Computed values

Ba3AsI2 [C2/m] was studied in r²SCAN+rVV10, where its plasma energy ħω_p equals 2.83 eV, its RMS Fermi velocity equals 5.63 ×10⁵ m/s, its figure of merit ρ0λ equals 35.5 ×10⁻¹⁶ Ω m², its ħω_p,min equals 2.61 eV, its Drude plasma energy (maximum over directions) equals 2.98 eV and its resistivity–mean free path product along the best axis equals 32.1 ×10⁻¹⁶ Ω m².
Within r2SCAN meta-GGA, Sc2NiPt2Cu [Ibam] is found to have a plasma energy ħω_p of 3.22 eV, an RMS Fermi velocity of 3.82 ×10⁵ m/s, a figure of merit ρ0λ of 19.1 ×10⁻¹⁶ Ω m², a ħω_p,min of 3.01 eV, a Drude plasma energy (maximum over directions) of 3.59 eV and a resistivity–mean free path product along the best axis of 15.1 ×10⁻¹⁶ Ω m².
La6CuAs2 [P-62m] was studied in r²SCAN+rVV10, where its plasma energy ħω_p equals 2.08 eV, its RMS Fermi velocity equals 2.30 ×10⁵ m/s, its figure of merit ρ0λ equals 28.4 ×10⁻¹⁶ Ω m², its ħω_p,min equals 2.03 eV, its Drude plasma energy (maximum over directions) equals 2.17 eV and its resistivity–mean free path product along the best axis equals 25.5 ×10⁻¹⁶ Ω m².
Within r2SCAN meta-GGA, Li2MnPtO6 [C2] is found to have a plasma energy ħω_p of 0.67 eV, an RMS Fermi velocity of 0.95 ×10⁵ m/s, a figure of merit ρ0λ of 108 ×10⁻¹⁶ Ω m², a ħω_p,min of 0.52 eV, a Drude plasma energy (maximum over directions) of 0.85 eV and a resistivity–mean free path product along the best axis of 68.3 ×10⁻¹⁶ Ω m².